B3LYP-D4/C-PCM predicts that the second intermediate in the aqueous cleavage of the Si-O bond of Si(CH3)(OH)2-OSi(OH)3 (a cluster model of a low-k organosilicate) by HF with H3O⁺ (3 further explicit waters, etchant at 1 mol/L, its parts already together, associative path; at this point: adduct) has a Si(central)–O(leaving) bond length of 1.970 Å, an internuclear separation R(Si–F) of the new bond of 1.683 Å and an angle subtended at the central atom by the added group and the leaving group of 171 °.
LC-ωPBE-D3(BJ)/SMD//B3LYP-D4 predicts that the aqueous oxidation of the Si-Si bond of SiH(GeH3)(SiH3)-SiH3 (a cluster model of SiGe) by HO2⁻ (3 additional explicit water molecules, 1 M etchant, stepwise oxidation) (remark: this method missed its lab check; the vibrations don't confirm a saddle) has a relative Gibbs energy of TS1 (Si-O formation, 25 °C, separated reactants taken as zero) of 39.2 kJ/mol.